First-principles data

Compound	Case	Method	Remark	Result
α-cristobalite SiO2(101) with 4.9 single silanols per nm²	reaction O-SiMe2(NMe2)* + N2H4 → O-SiMe2(NHNH2)* + HNMe2 (co-reactant's ligand exchange; following O-H* + SiMe2(NMe2)2 → O-SiMe2(NMe2)* + HNMe2; the grafted Si is bonded to one O of the surface), 1.63 nm² cell	r²SCAN+rVV10	this method missed its lab check on barriers; a higher saddle may lie on the way	activation energy from the adsorbed state 1.29 eV; E<sub>TS</sub> relative to separated reactants 0.41 eV; reverse activation barrier measured from the adsorbed final state 0.55 eV
Si(110) with a single hydrogen atom chemisorbed on each first-layer silicon atom	etch step (*Si)(*SiH)2SiH + CF3(g) → (*Si)(*SiH)2Si• + CHF3(g) (CF3• taking H), A<sub>cell</sub> = 1.25 nm²	HSE06-D3(BJ)//r²SCAN+rVV10 with a ωB97M-V cluster correction	r2SCAN+rVV10 missed its lab check on barriers; semilocal DFT tends to lower or remove radicals' barriers	activation energy from the adsorbed state 0.13 eV; TS energy relative to isolated reactants -0.01 eV; E(TS) − E(adsorbed products) 1.40 eV; ΔE<sub>overall</sub> (maximum of later-state minus earlier-state energy, incl. desorption) 0.13 eV